Formula & Space group & System & Functional & Average volume per atom [Å³/atom] \\
\hline
rhombohedral ordered CdS₀.₂Se₀.₈ & R3m, #160 & +1% biaxial strain parallel to (001) & MACE-MPA-0 (machine-learned potential) & 29.8 \\
MAX-phase Nb₂CGe & - & - & PBEsol & 14.1 \\
cubic PbGe & F-43m, #216 & under uniaxial strain of +0.8% in the [111] direction & r2SCAN+rVV10 & 31.9 \\
Ca2HfMnBi4 & P-4m2 & - & SevenNet-0 (machine-learned potential) & 29.1 \\
monoclinic ordered Hf₀.₂₅Zr₀.₅Ti₀.₂₅N & C2/m, #12 & under uniaxial strain of +1% in the [001] direction & PBEsol & 11.2 \\
rhombohedral NiAgCu₄Al₂ & R3m, #160 & under uniaxial strain of -0.8% in the [11-20] direction & PBEsol & 12.5 \\
trigonal MgCdHg₄O₆ & P3m1, #156 & - & MACE-MPA-0 (machine-learned potential) & 17.3 \\
KEuPd5Ag5 & Cmm2 & - & revPBE+U & 21.2 \\
rhombohedral ordered Sr₀.₅Ca₀.₅O & R-3m, #166 & at a pressure of 2 GPa & CHGNet 0.3.0 (machine-learned potential) & 15.5 \\
monoclinic ordered HfVW₀.₅Mo₀.₅ & C2/m, #12 & - & SevenNet-0 (machine-learned potential) & 17.4 \\
trigonal B₃AsSb₂ & P3m1, #156 & - & PET-OMAD-S (machine-learned potential) & 16.4 \\
hexagonal FeCo₃ & P-6m2, #187 & - & MACE-MPA-0 (machine-learned potential) & 11.3 \\
orthorhombic Fe₃Co₄Pt & Cmmm, #65 & under uniaxial strain of +1.2% in the [001] direction & PBEsol & 11.6 \\
tetragonal SrCu₂O₂ & I4₁/amd, #141 & -2% biaxial strain parallel to (110) & PBE+D4 & 14.7 \\
trigonal Cd₂BiNTe₆ & P31m, #157 & - & MACE-MPA-0 (machine-learned potential) & 29.5 \\
monoclinic Mg₃Zn₃SSe₅ & Cm, #8 & - & PBE & 24.6 \\